a-InGaZnO<sub>4</sub> obtained at a quenching rate of 3 K ps⁻¹, O atom (bonded to 1 In, 1 Ga and 1 Zn; 3.42 Å from the defect) at interstitial H (charge -1; as a hydroxyl; nearest metals Ga at 2.3 Å, Zn at 2.5 Å, Zn at 2.6 Å, In at 3.0 Å and Zn at 3.1 Å) / LAK on r2SCAN geometries (remark: such values missed their lab check; a learned potential made the glass; it may ionize in a larger cell; metals trap two of the electrons, and in HSE06 such forms are almost never as stable as charge +1) / C_Q(¹⁷O): 4.21 MHz